Calculated properties

Task: estimate the r2SCAN on HSE06 geometries result for Ag on In's site in bixbyite In2O3 (Ia-3) (charge +1, spin 1/2, on the In site with 6 O at a mean 2.18 Å, about Ci symmetry, nucleus: In with 6 O at 2.13 to 2.28 Å, 3.37 Å from the atom with the most spin, mean of 2 alike).
Answer: quadrupole coupling eQVzz/h of ¹¹⁵In 165 MHz and net spin on the atom (in its Voronoi cell) -0.002 electrons

Q: What does r2SCAN meta-GGA give for GaN (hexagonal, P63mc) with 2.78% Pb occupancy on the Ga site (1.2×10²¹ cm⁻³) (periodic dopants in charge state q = 0, undoped lattice parameters from r2SCAN, w/o SOC) (remark: not checked against measurements; its carriers are neither clearly free nor bound; the conduction band edge is ill-defined)?
A: The shift on doping of the lowest level into which the conduction band edge splits (majority spin) is -0.704 eV, the spectral weight of the lowest level into which the conduction band edge splits (majority spin) is 55 %, the shift on doping of the second-lowest level into which the conduction band edge splits (majority spin) is 0.531 eV and the spectral weight of the second-lowest level into which the conduction band edge splits (majority spin) is 44 %.